Computed values

perovskite CaTiO3 supercell of 8 formula units with 1 Ti replaced by Mg and another 2 by Nb, most stable configuration found, fully relaxed cell, P1 symmetry | r2SCAN+rVV10 (remark: not checked against measurements) | mean bond length of Nb 1.976 Å | shortest bond of Nb 1.926 Å | effective coordination number of Nb 5.9 | largest displacement of Nb from its ideal site 0.02 Å | largest displacement of O from its ideal site 0.53 Å